Q: What does r2SCAN give for La$_{4}$N$_{5}$Nb (I4)?
A: The mean Bader charge (La) is 1.63 e, the mean Bader charge (Nb) is 2.19 e and the mean Bader charge (N) is -1.74 e.

Q: What does r2SCAN give for InS$_{6}$Ta$_{2}$ (P-3m1)?
A: The interband ε2 (3 eV) is 8.5 and the interband ε2 (5 eV) is 5.3.

Task: estimate the r2SCAN result for Ag$_{2}$Pd$_{6}$Sn (C2/m).
Answer: mean Bader charge (Pd) -0.18 e, mean Bader charge (Ag) 0.11 e and mean Bader charge (Sn) 0.88 e

Q: What does r2SCAN+rVV10 give for C$_{16}$H$_{10}$N$_{4}$O$_{4}$ (P-1)?
A: The hole mass (at 3° from a) is 4.9 m_e and the hole mass (at 17° from [111]) is 16 m_e.

Task: estimate the r2SCAN result for Mg3Cu8Ag (P3m1).
Answer: unscreened plasma energy of free electrons 6.36 eV, least unscreened plasma energy over polarisations 6.17 eV, lowest plasmon 10.06 eV, plasmonic quality −ε1/ε2 at 633 nm 1.8, sunlight absorbed by an opaque piece 18 % and daylight through a 10 nm film 36 %

Task: estimate the r2SCAN+rVV10 result for K2Sc2Bi2S (I4/mmm).
Answer: resistivity times mean free path along worst axis 110 ×10⁻¹⁶ Ω m²

Q: What does r2SCAN shifted to the HSE06 gap with spin–orbit coupling give for AgAlI$_{4}$ (I-4)?
A: The onset of direct absorption at 1 per μm is 3.86 eV, the calculated onset above band gap is 0.03 eV, the onset of direct absorption at 10 per μm is 4.41 eV, the direct absorption at 589 nm is 0.00 per μm and the efficiency of an ideal solar cell 0.5 μm thick by direct absorption is 0.1 %.

Task: estimate the r2SCAN result for NaBi6O4(AsO4)4 (P-1).
Answer: nearest neighbours (As–O) 1.68 Å, nearest neighbours (Bi–O) 2.09 Å and nearest neighbours (Na–O) 2.34 Å

Task: estimate the r2SCAN result for La2Zn3 (Fdd2).
Answer: electrons per atom (filled shells, La 5d) 2.7, band centre from the Fermi level (filled shells, La 5d) -1.43 eV, electrons per atom (filled shells, La 4f) 0.2, band centre from the Fermi level (filled shells, La 4f) -0.94 eV, electrons per atom (filled shells, Zn 3d) 9.9 and band centre from the Fermi level (filled shells, Zn 3d) -7.18 eV

Task: estimate the r2SCAN result for Au$_{5}$CaLa$_{4}$ (P4/mmm).
Answer: nearest neighbours (La–Au) 3.21 Å and nearest neighbours (Ca–Au) 3.22 Å

Q: What does r2SCAN+rVV10 give for SeTeU (Pnma)?
A: The nearest neighbours (U–Se) is 2.90 Å and the nearest neighbours (U–Te) is 3.27 Å.

Q: What does r2SCAN give for O$_{4}$PaSr$_{2}$ (Pbam)?
A: The mean Bader charge (Sr) is 1.56 e, the mean Bader charge (Pa) is 2.58 e and the mean Bader charge (O) is -1.42 e.